Ac2PbSb4 (space group P-4m2); r2SCAN+rVV10; ρ_calc 7.81 g/cm3; cohesion energy 3.96 eV per atom; density of states at the Fermi level 0.397 per eV per atom
TlRhSnBr6 (space group R3); PBEsol, harmonic; lowest Γ-point optical phonon frequency (PBEsol, negative if imaginary) 16 cm-1; PBEsol wavenumber of the highest mode at q = 0 with no LO-TO correction 257 cm-1; lowest cell-doubling zone-boundary phonon frequency from PBEsol (imaginary frequencies given as negative) 10 cm-1; PBEsol frequency of the most unstable phonon mode (negative, or 0 if no mode is unstable) 0 cm-1; maximum phonon frequency (PBEsol) 260 cm-1; PBEsol mean phonon frequency ⟨ω⟩ 108 cm-1
Na2CdSiS4 (space group Pmn21); DFT-HSE06; net magnetization 0.0 μB per atom
K2Te3 (potassium tritelluride) (space group Pnma); r2SCAN+rVV10; ΔHf -0.9 eV per atom
SnClF (tin(II) chloride fluoride) (space group Pnma); r2SCAN+rVV10; ΔHf -1.9 eV per atom
CsBi2F7 (space group Fm-3m); DFT-r2SCAN; ρ_calc 6.05 g/cm3; energy relative to competing phases 344 meV atom⁻¹; cohesion energy 3.49 eV per atom
BeB2O4 (space group P-1); DFT-HSE06; ΔHf -2.6 eV per atom
Ag3Au5Se2S2 (space group P2/m); r2SCAN+rVV10; cell volume per atom 22 Å^3/atom
CoH (cobalt monohydride) (space group Fm-3m), double counting: fixed, kelvin: 600; PBEsol+DMFT at 600 K with a fixed double counting; magnetic-ion share of the DMFT DOS at the gap edge where that share is smaller (0 if gapless or if a wide band sets the gap) 0.0 %; mean long-time local moment on cobalt in dynamical mean-field theory 0.7 Bohr magnetons
BaLu2MgO5 (space group Immm); DFT-HSE06; cell volume per atom 13 Å^3/atom
AuGaCl5 (space group C222), no spin; r2SCAN+D4; cell volume per atom 33 Å^3/atom
MgMn4BeAs4 (space group P-4m2); DFT-r2SCAN; net magnetization 0.0 μB per atom
LuZr2O5F (space group P3m1); r2SCANh; computed min. direct gap 5.49 eV; ρ_calc 7.42 g/cm3; energy relative to competing phases 75 meV atom⁻¹
Sb2O5 (antimony pentoxide) (space group C2/c); DFT-r2SCAN; ΔHf -1.3 eV per atom; vs lab value: Sb2O5 (cubic): formation enthalpy -234.4 kcal/mol (298 K)
LiGeCl3 (space group P213); r2SCAN+rVV10; net magnetization 0.0 μB per atom
K2ReF6 (potassium hexafluororhenate(IV)) (space group P-3m1); r2SCAN+rVV10; ρ_calc 4.84 g/cm3; energy relative to competing phases -71 meV atom⁻¹; cohesion energy 4.49 eV per atom